Compound  Case  Functional  Remark  ΔEB(In 1s, initial state) with respect to the pristine-film In average [eV]  Defect-induced initial-state shift in the In 1s binding energy of the same atom [eV]
amorphous oxide of In and Zn in the atomic ratio 5:1  In atom (bonded to 5 O; 2.84 Å from the defect) at interstitial H (charge +1; as a hydroxyl; nearest metals In at 2.6 Å, In at 2.7 Å, In at 2.7 Å, In at 2.8 Å and In at 2.8 Å)  r²SCAN  not checked against measurements; a learned potential made the glass; without the cell's charged background, about 0.2 eV higher per unit of positive charge; with the core hole its sign may differ  0.24  -0.12
amorphous InGaZnO4 generated with a cooling rate of 3 K/ps  In atom (bonded to 5 O; 2.60 Å from the defect) at an O vacancy holding one H (charge -1; as H on metal; the missing O was bonded to 1 In, 1 Ga and 1 Zn; nearest metals Ga at 1.6 Å, In at 1.9 Å, Zn at 1.9 Å, Ga at 3.2 Å and In at 3.5 Å)  r²SCAN  not checked against measurements; a learned potential made the glass; metals trap two of the electrons, and in HSE06 such forms are almost never as stable as charge +1; includes a lasting rearrangement of the glass; without the cell's charged background, about 0.2 eV higher per unit of positive charge; with the core hole its sign may differ  -0.37  0.15